DFT results

[r2SCAN+rVV10] CdZn2TeSe2 (space group Imm2, orthorhombic): calculated least direct gap = 1.10 eV
[r2SCAN+rVV10] In2V2Te5 (space group P3m1, trigonal) (remark: the magnetic order is undecided): largest atomic moment = 2.50 μB, magnetisation = 0.00 T, size of the spin polarisation at Fermi level = 0.00 %, lead of parallel spins over the best other order = -31 meV per magnetic atom
[r2SCAN meta-GGA] MgPtMoO6 (space group I41/amd, tetragonal): volume = 12 Å³ per atom
[r2SCAN+DMFT at 600 K with a fixed double counting, paramagnetic] LaTiN2 (space group P4/nmm, tetragonal), double counting: fixed, bands: r2scan, kelvin: 600: paramagnet's gap by DMFT = 0.0 eV, mass enhancement by DMFT = 1.05, paramagnet's largest lasting local moment along one axis by DMFT = 0.07 μB, largest instantaneous local moment along one axis by DMFT = 1.38 μB
[r2SCAN meta-GGA] FeAg (space group P4/mmm, tetragonal), (113)-oriented surface: surface energy = 1.4 J/m²
[HSE06 hybrid DFT] InMo(BO3)2 (space group C2/c, monoclinic): calculated least direct gap = 3.30 eV, calculated band gap with spin-orbit coupling = 3.23 eV
[r2SCAN+rVV10] La2Co2S5 (space group Pnma, orthorhombic): formation energy = -1.6 eV per atom
[r2SCAN meta-GGA] beryllium chromite (BeCr2O4) (space group Fd-3m, cubic), (100)-oriented surface (remark: may be polar): surface energy = 2.1 J/m²
[r2SCAN+DMFT at 600 K with a fixed double counting] Ti3Mn4Ru2Ge3 (space group I4/mmm, tetragonal), double counting: fixed, bands: r2scan, kelvin: 600: magnetic ions' share of the states at the poorer edge of the gap by DMFT, taken as 0 if there is no gap or a wide band sets it = 0.00 %
[HSEsol] BaSb2Te4 (space group Pnma, orthorhombic), no spin: formation energy = -0.7 eV per atom
[r2SCAN+rVV10] NiSb2Te5 (space group P-3m1, trigonal) (remark: the magnetic order is undecided): largest atomic moment = 0.33 μB, magnetisation = 0.01 T, size of the spin polarisation at Fermi level = 15 %, lead of parallel spins over the best other order = 0.0 meV per magnetic atom
[DD-RSH-CAM with spin-orbit coupling] ilmenite-type MgGeO3 (space group R-3): calculated excess of the least direct gap over the band gap by DD-RSH-CAM = 0.11 eV
[r2SCAN+U] Fe10V9O30 (space group P1, triclinic): shear modulus = 76 GPa, Young's modulus = 201 GPa
[HSE06 hybrid DFT] YOsO4 (space group P-1, triclinic): largest atomic moment = 1.27 μB, magnetisation = 0.00 T, lead of parallel spins over the best other order = -194 meV per magnetic atom
[r2SCAN+rVV10] Cu3WSe5 (space group P63/mmc, hexagonal): volume = 23 Å³ per atom
[r2SCAN+rVV10] La2Zn3P4 (space group P21/m): density = 5.23 g/cm³, energy above competing phases = 21 meV/atom, cohesive energy = 4.05 eV/atom